Calculated properties

Formula, Symmetry, Case, Method, Remark, Result, expt.
ZrTi3Mo4Si8, C2, "neutral Ti-on-Mo antisite (next to 6 Si), 32-atom cell", DFT-r2SCAN, -, DOS near EF (about ±0.4 eV) 0.584 states/eV per atom, -
SnSiTe, -, "germanium-for-silicon substitution in a sheet, 25% Ge doping", PW91, -, E_vac − EF 4.95 eV, -
C15 HfZn2, -, "neutral hafnium vacancy defect, 24 atoms per supercell", DFT-PBEsol, -, DOS near EF (about ±0.4 eV) 0.733 states/eV per atom, -
lead sulphide (PbS), -, "slab model of the (001) surface, ca. 15 Å thick", DFT-PBE, -, E_vac − E_VBM 3.97 eV, -
In2GaAlO6, P-6m2, "cadmium-for-indium substitution, 1 out of 6", DFT-PBE, -, computed largest gap near EF 1.720 eV; computed electronic gap between occupied and empty levels 0.000 eV, -
Ni4GeSi3, Pm, "As substituting for Si (site 1 of 3), 1 in 12", DFT-PBEsol, -, DOS near EF (about ±0.4 eV) 0.326 states/eV per atom, -
IrCoNiSi6, I4mm, "(100) surface, 5.8 Å film", DFT-r2SCAN, -, E_vac − EF 4.99 eV, -
tantalum mononitride (TaN), P-6m2, "tungsten-for-tantalum substitution, biaxial ε∥ = -2.4% on (0001), doping level 1/18", DFT-PBE, -, DOS near EF (about ±0.4 eV) 0.072 states/eV per atom, -
α-PbF2, Pnma, "(001) surface, 3.9 Å film", DFT-PBE, -, surface energy per unit area 0.16 J/m2, -
CdPbSe2, P4/mmm, -, DFT (LDA), doubtful: it includes the strain energy of another functional's geometry, excess enthalpy over a mechanical mixture of Fm-3m PbSe and Fm-3m CdSe 54.98 meV/atom, -
Fe3Ga, -, "(110) film, about 8 Å thick", DFT-PBEsol, -, net magnetization 1.67 Bohr magnetons per atom, -
chalcopyrite magnesium silicon arsenide, -, -, r²SCAN+rVV10, -, average volume per atom 23.2 A^3/atom, -
GaF3, R-3c, "(10-10) surface, 4.3 Å film", DFT-PBEsol, -, mean nearest-neighbour (NN) spacing 1.868 Å; z_max − z_min of the slab's atomic positions 4.897 Å; separation of the closest pair of atoms 1.776 Å, -
elemental antimony (Sb), -, "slab model of the (11-20) surface, approx. thickness 11 Å, Ge instead of the outermost Sb", DFT-PBE, -, mean nearest-neighbour (NN) spacing 2.708 Å; distance between the outermost atomic planes 7.768 Å; distance from a substituted site to the nearest host atom in the film 2.740 Å, -
tungstic oxide (WO3), Pm-3m, -, DFT-PBEsol, -, computed largest gap near EF 0.603 eV; computed electronic gap between occupied and empty levels 0.603 eV, "WO3 (phase not stated): band gap = 2.8 eV (indirect, approximate)"
Sn2GeSeTe2, P3m1, -, HSEsol, -, computed VBM–CBM gap 0.54 eV, -